Calculated properties

crystal; space group; system; theory; remark; result
monoclinic zirconium oxide; P2₁/c; rhenium at the zirconium position (ReZr), net spin moment: 0 μB for charge -3, 1 μB for charge -4, metastable defect configuration for charge -3; DD-r2SCAN; "one charge is never the lowest (negative U); a lower electronic state was found; such values missed their lab check"; "photon energy of vertical emission on electron capture at charge -3, if radiative 0.51 eV; vertical optical transition energy for electron ionization at q = -4 2.52 eV"
monoclinic HfO2; P21/c; vacancy of Hf, net spin 1 μB at charge -1 and 0 μB at charge -2, in a metastable form at charge -1; DD-r2SCAN; "one charge is never the lowest (negative U); the host also self-traps holes; such values missed their lab check"; "vertical luminescence energy for valence-band hole capture, initial defect charge -2 0.83 eV; vertical optical ionization energy, hole to the valence band, initial charge state -1 4.12 eV"
beta-Si3N4; P63/m; C on Si's site next to interstitial H, net spin 0 μB at charge +1 and 1 μB at charge 0; DFT (r2SCAN); "one charge is never the lowest (negative U); such energies were too low in their lab check"; "photon energy of vertical emission on electron capture at charge +1, if radiative 1.72 eV; vertical optical transition energy for electron ionization at q = 0 3.90 eV; vertical luminescence energy for valence-band hole capture, initial defect charge 0 1.09 eV; vertical optical ionization energy, hole to the valence band, initial charge state +1 3.27 eV"
wurtzite GaN; P63mc; interstitial Mo, net spin 3 μB at charge +3 and 2 μB at charge +2; HISS; such values missed their lab check; "photon energy of vertical emission on electron capture at charge +3, if radiative 1.34 eV; vertical optical transition energy for electron ionization at q = +2 2.87 eV; vertical luminescence energy for valence-band hole capture, initial defect charge +2 1.19 eV; vertical optical ionization energy, hole to the valence band, initial charge state +3 2.72 eV"
bixbyite indium sesquioxide; Ia3̄; copper at the indium position (CuIn), In site with O coordination number 6 and average bond distance 2.18 Å, supercell moment 2 μB for charge 0, 1 μB for charge -1, metastable atomic arrangement for charge -1; DD-r2SCAN; such values missed their lab check; "photon energy of vertical emission on electron capture at charge 0, if radiative 0.29 eV; vertical optical transition energy for electron ionization at q = -1 2.28 eV"
indium gallium zinc oxide; P2/m; zinc-hydrogen pair (Zn_Ga–Hᵢ), cation-ordered structure, total magnetic moment 1 μB for q = +1 and 0 μB for q = 0; hybrid DFT (HSE06); such energies were too low in their lab check; "photon energy of vertical emission on electron capture at charge +1, if radiative 1.83 eV; vertical optical ionization energy, hole to the valence band, initial charge state +1 1.19 eV"
diamond cubic Si; Fd-3m; Ge on Si's site next to a vacancy of Si, net spin 1 μB at charge +1 and 0 μB at charge 0; hybrid DFT (HSE06); "the spin is unsure; a lower electronic state was found; such energies were too low in their lab check"; "photon energy of vertical emission on electron capture at charge +1, if radiative 0.47 eV; vertical optical ionization energy, hole to the valence band, initial charge state +1 0.67 eV"
α-aluminium oxide; R3̄c; sulfur at the oxygen position (SO), spin state with total moment 1 μB for defect charge +1 and 0 μB for defect charge 0; hybrid DFT (HSE06); "one charge is never the lowest (negative U); such energies were too low in their lab check"; "photon energy of vertical emission on electron capture at charge +1, if radiative 5.11 eV; vertical optical transition energy for electron ionization at q = 0 7.49 eV; vertical luminescence energy for valence-band hole capture, initial defect charge 0 0.63 eV; vertical optical ionization energy, hole to the valence band, initial charge state +1 3.00 eV"
alpha-quartz silicon dioxide; P3₂21; cadmium at the silicon position (CdSi), spin state with total moment 1 μB for defect charge +1 and 0 μB for defect charge 0; hybrid DFT (HSE06); "it has rearranged away from the named sites; the same atoms are lower as another defect; such energies were too low in their lab check"; "photon energy of vertical emission on electron capture at charge +1, if radiative 4.85 eV; vertical optical transition energy for electron ionization at q = 0 7.58 eV; vertical luminescence energy for valence-band hole capture, initial defect charge 0 0.24 eV; vertical optical ionization energy, hole to the valence band, initial charge state +1 2.97 eV"
4H-carborundum; P6₃mc; titanium-vacancy pair (TiSi–VC), hk configuration, C(h) and Si(k) sites, total magnetic moment 1 μ_B for q = -1 and 0 μ_B for q = -2; DFT (r2SCAN); such energies were too low in their lab check; "photon energy of vertical emission on electron capture at charge -1, if radiative 0.10 eV; vertical optical transition energy for electron ionization at q = -2 0.91 eV; vertical luminescence energy for valence-band hole capture, initial defect charge -2 1.69 eV; vertical optical ionization energy, hole to the valence band, initial charge state -1 2.50 eV"